First-principles data

ZnO:Pb (P6₃mc) with [Pb] = 5.9×10²⁰ cm⁻³ (1.39% of Zn sites), periodic charge-neutral doping, pristine r2SCAN lattice constants, SOC not included by TASK on r2SCAN geometries (remark: not checked against measurements; other states lie between the host-like edges) => computed change in the gap between the host-like VBM and CBM on doping 0.201 eV
HfSiO4 in I41/amd, F on O's site next to Y on Hf's site, charge +1, spin 1/2, about Cs symmetry, nucleus: O with 1 Si at 1.63 Å and 2 Hf at 2.13 to 2.25 Å, 2.72 Å from the atom with the most spin, mean of 2 alike by HSE06 hybrid DFT => p-orbital spin population in the atom's PAW sphere 0.034 electrons